Computed values

Measurements on NiO (Fm-3m) find an ordered moment of 2 μB (for Ni, bulk). According to GGA-PBEsol, NiO [Fm-3m] (remark: not the ground state) has a density of electronic states g(E) within roughly 0.4 eV on either side of the Fermi level of 0.873 states/eV per atom, a spin polarization P close to the Fermi level of -20.01 % and a maximum local spin moment of 0.971 μ_B.
According to revPBE, a Hf dopant on a Zr site (HfZr) in CoTiZrSi2 [I-4m2] (1/5 substitution) has a density of electronic states g(E) within roughly 0.4 eV on either side of the Fermi level of 0.809 states/eV per atom, a spin polarization P close to the Fermi level of 24.56 %, a net spin magnetization integrated over the cell of 5.895 μ_B and a maximum local spin moment of 0.709 μ_B.
According to GGA-PBE, a neutral Co-on-S antisite (4-fold site) in Co9S8 [I4/mmm] (34-atom cell) has a density of electronic states g(E) within roughly 0.4 eV on either side of the Fermi level of 0.534 states/eV per atom, a spin polarization P close to the Fermi level of 0.55 %, a net spin magnetization integrated over the cell of 5.429 μ_B and a maximum local spin moment of 2.036 μ_B.
At the GFN1-xTB (tight binding) level, Mo2TiWS8 [P-6m2] shows a density of electronic states g(E) within roughly 0.4 eV on either side of the Fermi level of 0.198 states/eV per atom.
According to GGA-PBEsol, neutral N on the C site (NC) in Hf2CN [P-3m1] (36-atom simulation cell) has a density of electronic states g(E) within roughly 0.4 eV on either side of the Fermi level of 0.284 states/eV per atom.
According to r²SCAN, WC-type TaC has a density of electronic states g(E) within roughly 0.4 eV on either side of the Fermi level of 0.718 states/eV per atom.
At the r²SCAN level, NbZrCN [P4/mmm] shows a density of electronic states g(E) within roughly 0.4 eV on either side of the Fermi level of 0.360 states/eV per atom.
According to GGA-PBEsol, a Fe dopant on a W site (FeW) (site 1 of 2) in W2Zr2C3 [R3m] (1/8 substitution) has a density of electronic states g(E) within roughly 0.4 eV on either side of the Fermi level of 0.401 states/eV per atom, a spin polarization P close to the Fermi level of -7.25 %, a net spin magnetization integrated over the cell of 2.154 μ_B and a maximum local spin moment of 1.835 μ_B.
At the GGA-PBEsol level, a C dopant on a B site (CB) (site 1 of 2) in Rh6B2Sn5 [P-62m] (1/4 substitution) shows a density of electronic states g(E) within roughly 0.4 eV on either side of the Fermi level of 0.323 states/eV per atom.
At the r2SCAN+SOC level, a neutral vacancy on the Hf sublattice (VHf) in Zr3HfCN3 [Pmmm] (32-atom simulation cell) shows a density of electronic states g(E) within roughly 0.4 eV on either side of the Fermi level of 0.226 states/eV per atom.
At the BLYP level, AlRuMnTa [F-43m] (remark: doubtful) shows a density of electronic states g(E) within roughly 0.4 eV on either side of the Fermi level of 0.779 states/eV per atom and a spin polarization P close to the Fermi level of -54.99 %.
At the GGA-PBEsol level, a free-standing 2D crystal of SnTaZrSe6 shows a density of electronic states g(E) within roughly 0.4 eV on either side of the Fermi level of 0.294 states/eV per atom.